DFT results

| crystal | space group | functional | remark | ΔH_f [eV atom⁻¹] | expt. |
|---|---|---|---|---|---|
| TaNb2Al | P4/mmm, No. 123 | HSE06 | doubtful: it includes the strain energy of another functional's geometry | -0.22 | - |
| Zr2Ti4NbN7 | Immm, No. 71 | SevenNet-l3i5 (machine-learned potential) | - | -1.59 | - |
| K2CdSnS4 | I-42m, No. 121 | PBEsol | - | -0.88 | - |
| ordered Ta0.2Nb0.8 | I4/m, No. 87 | PET-MAD-S 1.6 (machine-learned potential) | - | 0.00 | - |
| Ta3TiRu4Ni4Pt4 | Immm, No. 71 | MACE-MPA-0 (machine-learned potential) | - | -0.51 | - |
| Mg3YZn3 | P63/m, No. 176 | optB86b-vdW | doubtful: it includes the strain energy of another functional's geometry | -0.18 | - |
| Ti2Pd2Sn | R-3m, No. 166 | PET-OMat-S (machine-learned potential) | - | -0.53 | - |
| CrTe2I | C2/m, No. 12 | HSE06+D3(BJ) | doubtful: it includes the strain energy of another functional's geometry | -0.57 | - |
| ordered Cs0.5Li2.5Bi | P3m1, No. 156 | LDA | - | -0.54 | - |
| Sc3Ru2PdIn3 | P-62m, No. 189 | r2SCAN | - | -0.55 | - |
| AgAuCu2In8 | I4/mmm | optB88-vdW | doubtful: it includes the strain energy of another functional's geometry | -0.03 | - |
| Co5NiB2 | C2 | HSE06 | doubtful: it includes the strain energy of another functional's geometry | -0.13 | - |
| C40 VSi2 | - | AM05 | doubtful: it includes the strain energy of another functional's geometry | -0.65 | formation enthalpy -125.6 kJ/mol (hexagonal) |
| Ru2CuO6 | P42/mnm, No. 136 | r2SCAN | - | -0.99 | - |
| V2OF4 | C2/c, No. 15 | PBEsol | - | -2.67 | - |
| RuNi2Cu2 | R-3m, No. 166 | HSE06 | doubtful: it includes the strain energy of another functional's geometry | 0.18 | - |